CuAsO₄ (C2/c) by r2SCAN meta-GGA (remark: the crystal is unstable) → reaction energy for O₂ evolution -1.33 eV per molecule
Ag2GaAlO4 (Pc) by HSE06 hybrid DFT (remark: the crystal is unstable) → reaction energy for O₂ evolution -0.60 eV per molecule
Bi2CuO4 (P4/ncc), species: O2 by r2SCAN meta-GGA → reaction energy for O₂ evolution 3.44 eV per molecule, first-stage gravimetric O₂ release capacity 2.9 %
TiCaO₃ (R-3) by r2SCAN+U (remark: the crystal is unstable) → reaction energy for O₂ evolution 9.05 eV per molecule
Ba3Ru2O7 (I4/mmm) by r2SCAN meta-GGA (remark: the crystal is unstable) → reaction energy for O₂ evolution 4.37 eV per molecule
TiZrPb₂O₆ (P4mm) by r2SCAN+U (remark: the crystal is unstable) → reaction energy for O₂ evolution 4.87 eV per molecule
IrGaSr₂O₆ (C2/m) by r2SCAN meta-GGA (remark: the crystal is unstable) → reaction energy for O₂ evolution 1.12 eV per molecule
Ir₂LaBa₃O₉ (P6₃/mmc) by r2SCAN meta-GGA → reaction energy for O₂ evolution 3.52 eV per molecule, first-stage gravimetric O₂ release capacity 1.1 %
Zn₃HgO₄ (Pmn2₁) by r2SCAN meta-GGA (remark: the crystal is unstable) → reaction energy for O₂ evolution 0.75 eV per molecule
MgHgO2 (R-3m) by r2SCAN meta-GGA → reaction energy for O₂ evolution 1.63 eV per molecule, first-stage gravimetric O₂ release capacity 6.2 %
pseudobrookite Ti₂CoO₅ by r2SCAN+U → reaction energy for O₂ evolution 5.35 eV per molecule, first-stage gravimetric O₂ release capacity 6.8 %
low quartz (SiO₂) by r2SCAN+U → reaction energy for O₂ evolution 9.36 eV per molecule, first-stage gravimetric O₂ release capacity 53.3 %